Task: estimate the r2SCAN+D3(BJ)-ATM result for orthorhombic BaZnTe2O7 (Ama2) (2.5 GPa).
Answer: computed bandgap 2.5 eV

Task: estimate the SevenNet-l3i5 (machine-learned potential) result for tetragonal Mg5S4Te (I-4).
Answer: Hill-averaged shear modulus G_H 18.07 GPa, Young's modulus E in the Hill approximation 48.34 GPa, C11 69.39 GPa, C12 37.24 GPa, C13 42.09 GPa and C33 64.86 GPa

Q: What does LDA give for Cd4Se2STe (Pm)?
A: The Cd4Se3Te–Cd4S3Te mixing energy (Pm endmembers as reference) is 5.234 meV atom⁻¹ and the frequency of the highest optical mode at Γ in the computed cell is 266.9 cm⁻¹.

Task: estimate the SevenNet-0 (machine-learned potential) result for AgCuSi (P-6m2) (remark: doubtful: it relaxed to a cell whose proportions differ from the given one's by over 8%).
Answer: lowest zone-center optical phonon frequency (negative if imaginary) 63.02 cm⁻¹

Q: What does WC give for rhombohedral NaBiSeTe (R3m)?
A: The volume is 29 A^3/atom.

Q: What does MACE-MPA-0+D3(BJ) (machine-learned potential) give for TiZrSnS6 (Cm) (+1.6% biaxial strain in the (001) plane)?
A: The lowest zone-center optical phonon frequency (negative if imaginary) is -82.72 cm⁻¹.

Q: What does r2SCAN give for trigonal BaAlZn2Ga2 intermetallic (P-3m1) (remark: doubtful)?
A: The density of electronic states g(E) within roughly 0.2 eV on either side of the Fermi level is 0.447 states/eV per atom.

Task: estimate the PBEsol result for orthorhombic titanium tantalum silicide TiTaSi4 (F222).
Answer: ΔE_f -0.6 eV/atom